Simulation summary

According to HISS, an ultrathin sheet of Cl2 Pt1 S2 [C2/m] (number of layers: 2) has a computed VBM–CBM gap of 1.80 eV.